Computed values

Compound  Case  Method  Remark  Result
surface reaction CHNH(ads) → CNH(ads) + H(ads) on the Mo/N-terminated (001) plane of β-Mo2N  -  r²SCAN+rVV10//rev-vdW-DF2  not checked against measurements; the program warned about an electronic state  reaction energy (each species adsorbed separately) 0.10 eV
the reaction WO(CH3)Cl3* → WOCl3* + CH3* on W(110)  -  r²SCAN+rVV10//rev-vdW-DF2  this method puts whole depositions too far uphill  reaction energy (each species adsorbed separately) -1.17 eV
reaction Co(Me-amd)2* → Co(Me-amd)* + Me-amd* on Al/Co-terminated CoAl(110)  Me-amd: N,N'-dimethylacetamidinate  r²SCAN+rVV10//rev-vdW-DF2  this method puts whole depositions too far uphill; the energy of spin polarization is rev-vdW-DF2's; may be bound too weakly, as this method favours another spin; the slab's lower magnetic state isn't used  reaction energy (each species adsorbed separately) 0.03 eV
amorphous SiO2 with 4.1 OH per nm², carrying the product of O-H* + Mo(PhEt)2 → O-Mo(PhEt)(PhEt·H)*  reaction Mo(PhEt)(PhEt·H)* + H2 → MoH(PhEt)* + PhEt·H2, surface cell area 1.45 nm²  rev-vdW-DF2//r²SCAN+rVV10  not checked against measurements; one patch of a glass that a learned potential made; the precursor's own reaction is doubtful; the slab has a lower form  reaction energy (from the separated reactants to the adsorbed products) 0.52 eV; reaction energy (from the separated reactants to the separated products) 1.78 eV; desorption energy of the gaseous product 1.26 eV
dissociation of adsorbed MoCl3 into adsorbed MoCl2 and Cl on Mo/Si-terminated tetragonal MoSi2(110)  -  rev-vdW-DF2  this method puts whole depositions too far uphill  reaction energy (each species adsorbed separately) -0.01 eV
loss of one I atom from adsorbed AlI2 to the surface, forming AlI* and I*, on Al-terminated Al3Ta(110)  -  rev-vdW-DF2  this method puts whole depositions too far uphill; the surface itself rearranges  reaction energy (each species adsorbed separately) 0.38 eV
CH3CHCH2(a) → CH2CHCH2(a) + H(a) on the Ru(0001) facet  -  rev-vdW-DF2  not checked against measurements  reaction energy (each species adsorbed separately) -0.39 eV
(110) surface of molybdenum carrying 0.9 O per nm² on the terrace  etch step *MoO + *O → MoO2(g) (the Mo is an adatom, and takes O from the terrace), 1.12 nm² supercell  rev-vdW-DF2//r²SCAN+rVV10  not checked against measurements; its electronic state is in doubt; other bonds change too  reaction energy (to the adsorbed products, before desorption) 0.08 eV
the reaction Al(C2H5)2(EtCp)* → Al(C2H5)(EtCp)* + C2H5* on Al/Ir-terminated IrAl(110)  -  RPBE//rev-vdW-DF2  this method puts whole depositions too far uphill  reaction energy (each species adsorbed separately) -0.46 eV
surface reaction SiCl* + H* → HCl* + Si* on the Co/Si-terminated CoSi(100) surface  -  optB88-vdW//rev-vdW-DF2  not checked against measurements  reaction energy (each species adsorbed separately) 0.97 eV
TiN(111), with a full layer of O in the places of the next N, and H on one O in three  reaction O-H* + RuCp2 → O-Ru(C5H5)* + CpH (RuCp2 = bis(cyclopentadienyl)ruthenium), 0.93 nm² cell  optB88-vdW//r²SCAN+rVV10  not checked against measurements  reaction energy (from the separated reactants to the adsorbed products) 0.75 eV; reaction energy (from the separated reactants to the separated products) 0.83 eV; desorption energy of the gaseous product 0.08 eV
the reaction AlH2(CH3)* → AlH2* + CH3* on Al-terminated Al3Ti(110)  -  optB88-vdW//rev-vdW-DF2  this method puts whole depositions too far uphill  reaction energy (each species adsorbed separately) 0.54 eV
otherwise H-terminated Si(110)  reaction GaCl3(g) → GaCl2* + Cl* (dissociative adsorption) at two bonded surface atoms (bare Si and bare Si), 1.25 nm² supercell  r²SCAN+rVV10  not checked against measurements  reaction energy (from the separated reactants to the product) -2.85 eV
the reaction NH3* → NH2* + H* on Rh(111) precovered with 4.0 Cl per nm²  1.01 nm² cell  optB88-vdW//rev-vdW-DF2  not checked against measurements  reaction energy (each species adsorbed separately) 0.53 eV
pristine Cu(111)  reaction Si(nPr)(OMe)3 → Si(nPr)(OMe)2* + OMe* (Si(nPr)(OMe)3 = trimethoxy(propyl)silane), surface cell area 1.48 nm²  RPBE//r²SCAN+rVV10  not checked against measurements  reaction energy (from the separated reactants to the adsorbed products, with the surface annealed) 1.86 eV
the reaction CH3C(O)CHC(CH2)O* → CH3CCHC(CH2)O* + O* on Si-terminated NiSi2(111)  -  r²SCAN+rVV10//rev-vdW-DF2  not checked against measurements  reaction energy (each species adsorbed separately) -0.12 eV
CH3CH(CH2)NCHCNC(CH2)CH2(a) → CH3CH(CH)NCHCNC(CH2)CH2(a) + H(a) on the Ni(111) facet  -  r²SCAN+rVV10//rev-vdW-DF2  not checked against measurements; its magnetic state may differ from rev-vdW-DF2's  reaction energy (each species adsorbed separately) -0.12 eV
a-HfO2 (6.7 OH/nm²)  reaction tBuCOOH → O2CtBu* + H* (by O-H scission; tBuCOOH = pivalic acid), surface cell area 1.19 nm²  ωB97M-V//r²SCAN+rVV10  not checked against measurements; one patch of a glass that a learned potential made; other bonds change too  reaction energy (from the separated reactants to the adsorbed products) -1.74 eV
reaction AlBr* + H* → Al* + HBr* on Al-terminated γ-TiAl(110)  -  r²SCAN+rVV10//rev-vdW-DF2  this method puts whole depositions too far uphill; the slab's lower magnetic state isn't used  reaction energy (each species adsorbed separately) 2.78 eV
amorphous Si3N4 with 4.3 NH2 and 4.3 NH per 100 Å² of surface  reaction N-H* + Mo(C6H6)2 → N-Mo(C6H6)(C6H6·H)*, surface cell area 1.16 nm²  optB88-vdW//r²SCAN+rVV10  not checked against measurements; a structure isn't fully relaxed; its edge-sharing tetrahedra may be unusually reactive; one patch of a glass that a learned potential made; the slab has a lower form  reaction energy (from the separated reactants to the adsorbed products) 0.03 eV
reaction Co(iPr-dad)* → Co(CH3CH(CH3)NCHCNCH(CH3)CH3)* + H* on Si-terminated CoSi2(111)  iPr-dad: 1,4-diisopropyl-1,4-diazabutadiene  r²SCAN+rVV10//rev-vdW-DF2  this method puts whole depositions too far uphill  reaction energy (each species adsorbed separately) -0.48 eV
the reaction SiClF2* → SiClF* + F* on Si-terminated MnP-type RhSi(011) (axes b < a < c)  -  optB88-vdW//rev-vdW-DF2  not checked against measurements  reaction energy (each species adsorbed separately) -0.36 eV
cyclo[CCCHCHCHCH](ads) → cyclo[CCCCHCHCH](ads) + H(ads) over Al-terminated RuAl (100)  -  rev-vdW-DF2  not checked against measurements  reaction energy (each species adsorbed separately) 0.65 eV
otherwise clean Ge(001)-(2×1) with a Si top layer  reaction Cl* + H* → HCl(g) (recombinative desorption) at the two atoms of one dimer (Si-Cl and Si-H), 2.56 nm² supercell  r²SCAN+rVV10  not checked against measurements  reaction energy (to the separated products) 2.95 eV; reaction energy (to the adsorbed products, before desorption) 2.79 eV; desorption energy of the gaseous product 0.17 eV